## the reaction AlH(CH3)2* → Al(CH3)2* + H* on Al/Co-terminated CoAl(110) precovered with 14.3 Al per nm², 0.91 nm² cell
rev-vdW-DF2 results
remark: this method missed its lab check on clean surfaces' barriers; it may split as it lands
activation energy from the adsorbed reactant: 0.17 eV

## elementary step CH3CH2OH* → CH2CH2OH* + H* on EtCp-covered Ir(111) (1.9 EtCp nm⁻²), lateral cell area: 1.61 nm²
rev-vdW-DF2 results
remark: this method missed its lab check on clean surfaces' barriers
activation energy from the adsorbed reactant: 0.86 eV
reverse reaction barrier with respect to separately adsorbed products: 0.84 eV

## reaction Ru(CH2CHCHCH2)(PhEt)* → Ru(CH2CHCCH2)(PhEt)* + H* on Ru(10-15) precovered with 11.8 H per nm², 1.69 nm² cell, PhEt: ethylbenzene
optB88-vdW//rev-vdW-DF2 results
remark: the same calculation in rev-vdW-DF2 missed its lab check on clean surfaces' barriers; an adsorbate's ring lies on the surface, and has nearly left its metal
activation energy from the adsorbed reactant: 0.88 eV

## the reaction C6H6* → cyclo[CCHCHCHCHCH]* + H* on Si/Ti-terminated C54-TiSi2(131) (axes a < b < c)
rev-vdW-DF2 results
remark: this method missed its lab check
activation energy from the adsorbed reactant: 1.37 eV
apparent activation energy relative to the gas-phase reactant: -0.09 eV

## reaction Ni(Me-amd)2* → Ni(CH3NC(CH3)NCH2)(Me-amd)* + H* on Al/Ni-terminated NiAl(110) precovered with 12.2 Al per nm², 1.64 nm² cell, Me-amd: N,N'-dimethylacetamidinate
optB88-vdW//rev-vdW-DF2 results
remark: the same calculation in rev-vdW-DF2 missed its lab check on clean surfaces' barriers; the surface itself rearranges; an adsorbed state may be short-lived
activation energy from the adsorbed reactant: 1.79 eV

## the reaction Cu(hfac)(vtms)* → Cu(hfac)* + vtms* on Al-terminated θ-CuAl2(001) precovered with 21.9 Cu per nm², 1.83 nm² cell, hfac: hexafluoroacetylacetonate, vtms: vinyltrimethylsilane, SiC5H12
r2SCAN+rVV10//rev-vdW-DF2 results
remark: the same calculation in rev-vdW-DF2 missed its lab check on clean surfaces' barriers; the surface itself rearranges; the layer rearranges into a lower form than its reference; it may split as it lands; counts from the reactant's rearranged layer; the layer is metastable
activation energy from the adsorbed reactant: 0.18 eV

## AlClI(ads) → AlCl(ads) + I(ads) on Al/Cu-terminated η2-CuAl(001) in the b < c < a axis setting
optB88-vdW//rev-vdW-DF2 results
remark: the same calculation in rev-vdW-DF2 missed its lab check
activation energy from the adsorbed reactant: 0.24 eV

## the reaction TiCpCl3* → TiCl3* + (Cp)* on Al-terminated Al3Ti(110) precovered with 7.1 CH3 per nm², 1.4 nm² cell
rev-vdW-DF2 results
remark: this method missed its lab check on clean surfaces' barriers; an adsorbed state may be short-lived; the layer has a lower arrangement that the search missed; the program warned about an electronic state; the layer rearranges into a lower form than its reference; the search may have missed a lower arrangement of the layer; the layer is metastable; only an estimate, as no saddle converged
activation energy from the adsorbed reactant: 3.58 eV

## reaction Si2H6* → 2 SiH3* on Si-terminated CoSi2(111) precovered with 2.7 (Cp) per nm², lateral cell area: 1.49 nm²
RPBE//rev-vdW-DF2 results
remark: the barrier may be far too high, as the path may not begin at the reactant's lowest pose; the layer rearranges into a higher form than its reference, and a lower one may exist; the search may have missed a lower arrangement of the layer; the reactant is unbound in this method, so this means little
activation energy from the adsorbed reactant: 1.73 eV

## reaction Ni(CH2CHCH2)2* → Ni(CH2CHCH2)* + CH2CHCH2* on Si-terminated NiSi2(111) precovered with 2.6 N(CH3)2 per nm², lateral cell area: 1.15 nm²
RPBE//rev-vdW-DF2 results
remark: the reactant is unbound in this method, so this means little
activation energy from the adsorbed reactant: 0.24 eV

## the reaction AlH3(N(CH3)3)* → AlH2(N(CH3)3)* + H* on Al-terminated Al3Ta(110) precovered with 7.2 Cl per nm², 1.4 nm² cell
RPBE//rev-vdW-DF2 results
remark: the surface itself rearranges; an adsorbed state may be short-lived; the layer has a lower arrangement that the search missed; may include a further rebuilding of the surface
activation energy from the adsorbed reactant: 0.18 eV

## SiI3N(CH3)2* → SiI2N(CH3)2* + I* on Si-terminated ZrSi2(021) (c < a < b)
RPBE//rev-vdW-DF2 results
remark: the reactant is unbound in this method, so this means little
activation energy from the adsorbed reactant: 0.04 eV

## SiCl3N(CH3)2* → N(CH3)2* + SiCl3* on the Ni/Si-terminated NiSi(010) surface (b < a < c)
optB88-vdW//rev-vdW-DF2 results
remark: the same calculation in rev-vdW-DF2 missed its lab check; a lower path, on which other bonds change too, may exist; only an estimate, as no saddle converged
activation energy from the adsorbed reactant: 0.38 eV
apparent activation energy relative to the gas-phase reactant: -0.43 eV

## fragmentation of surface-bound Mo(NH)(PF3)4 into surface-bound Mo(PF3)4 and NH on the (001) face of beta-Mo2N terminated by molybdenum and nitrogen
r2SCAN+rVV10//rev-vdW-DF2 results
remark: the same calculation in rev-vdW-DF2 missed its lab check; a bond is so stretched that an adsorbate may be little more than its pieces; further bonds break past the saddle
activation energy from the adsorbed reactant: 0.51 eV

## reaction Ta(N(CH3)2)5* → Ta(N(CH3)2)4* + N(CH3)2* on N-terminated ε-TaN(10-11)
optB88-vdW//rev-vdW-DF2 results
remark: the same calculation in rev-vdW-DF2 missed its lab check
activation energy from the adsorbed reactant: 0.16 eV
apparent activation energy relative to the gas-phase reactant: -2.68 eV

## surface decomposition of CHNH* to CNH* + H* on the Al termination of Ni2Al3(10-11)
rev-vdW-DF2 results
remark: this method missed its lab check
activation energy from the adsorbed reactant: 2.04 eV

## CH2CH* → CH2* + CH* step on Al-terminated D0₂₃ ZrAl3(110)
optB88-vdW//rev-vdW-DF2 results
remark: the same calculation in rev-vdW-DF2 missed its lab check
activation energy from the adsorbed reactant: 1.20 eV

## elementary step N2H4* → NH2NH* + H* on EtCp-covered Rh(111) (1.9 EtCp nm⁻²), lateral cell area: 1.57 nm²
rev-vdW-DF2 results
remark: this method missed its lab check on clean surfaces' barriers
activation energy from the adsorbed reactant: 0.81 eV
reverse reaction barrier with respect to separately adsorbed products: 1.11 eV

## adsorbed SiCl4 → adsorbed SiCl3 + adsorbed Cl on Co/Si-terminated CoSi(100) bearing 0.6 iPr-dad ligands per nm², 1.56 nm² cell, iPr-dad: 1,4-diisopropyl-1,4-diazabutadiene
optB88-vdW//rev-vdW-DF2 results
remark: the same calculation in rev-vdW-DF2 missed its lab check on clean surfaces' barriers; DFT didn't follow the whole path
activation energy from the adsorbed reactant: 0.31 eV

## MoOCl4* dissociation to MoCl4* + O* on the (110) face of Si-terminated Mo3Si carrying 5.9 CH3 per nm², lateral cell area: 1.35 nm²
r2SCAN+rVV10//rev-vdW-DF2 results
remark: the same calculation in rev-vdW-DF2 missed its lab check on clean surfaces' barriers; the layer rearranges into a higher form than its reference, and a lower one may exist
activation energy from the adsorbed reactant: 0.56 eV
apparent activation energy relative to the gas-phase reactant: -2.18 eV
change in apparent activation energy relative to the clean surface, both measured from the gas phase: 1.05 eV

## splitting of surface-bound SiH3N(CH3)2 into adsorbed SiH2N(CH3)2 and one hydrogen adatom on the silicon-terminated (112) face of tetragonal WSi2 precovered with 6.4 bromine atoms per square nanometer, lateral cell area: 1.24 nm²
rev-vdW-DF2 results
remark: this method missed its lab check on clean surfaces' barriers; the surface itself rearranges; the layer has a lower arrangement that the search missed; the layer rearranges into a higher form than its reference, and a lower one may exist; DFT didn't follow the whole path
activation energy from the adsorbed reactant: 1.00 eV

## the reaction SiHI* → SiH* + I* on Si-terminated Mo5Si3(110)
r2SCAN+rVV10//rev-vdW-DF2 results
remark: the same calculation in rev-vdW-DF2 missed its lab check
activation energy from the adsorbed reactant: 0.29 eV

## decomposition of surface-bound CH3CH(CH3)OH to surface-bound CH3CH(CH3)O and H on Mo(110) with 8.0 coadsorbed Cl atoms per nm², lateral cell area: 1.12 nm²
rev-vdW-DF2 results
remark: this method missed its lab check on clean surfaces' barriers; the layer rearranges into a higher form than its reference, and a lower one may exist
activation energy from the adsorbed reactant: 0.68 eV

## elementary step CH3OH* → CH3* + OH* over Mo/Si-terminated MoSi2(110) (tetragonal phase)
optB88-vdW//rev-vdW-DF2 results
remark: the same calculation in rev-vdW-DF2 missed its lab check
activation energy from the adsorbed reactant: 1.54 eV
apparent activation energy relative to the gas-phase reactant: 0.64 eV